Calculations on orthorhombic BaCrF5 [No. 19] with r2SCAN+U yield a ΔEf of -3.62 eV atom⁻¹.
With DFT-r2SCAN, we obtain for orthorhombic calcium metaplumbate a ΔEf of -1.95 eV atom⁻¹.
With HSEsol, we obtain for Mg7HgCd24Te32 [Fmm2] a ΔEf of -0.64 eV atom⁻¹.
With r2SCAN+rVV10, we obtain for orthorhombic GeSc4Te3 [No. 65] a ΔEf of -1.29 eV atom⁻¹.
Calculations on orthorhombic Al4CaNi [No. 51] with DFT-r2SCAN yield a ΔEf of -0.45 eV atom⁻¹.
With DFT-r2SCAN, we obtain for Ra3Nb4O13 [C2/c] a ΔEf of -2.97 eV atom⁻¹.
With r2SCAN+rVV10, we obtain for cubic ordered Cd0.25Zn0.75S [No. 215] a ΔEf of -0.91 eV atom⁻¹.
With B3LYP, we obtain for rhombohedral Ag8InLa7O16 [No. 166] a ΔEf of -2.28 eV atom⁻¹.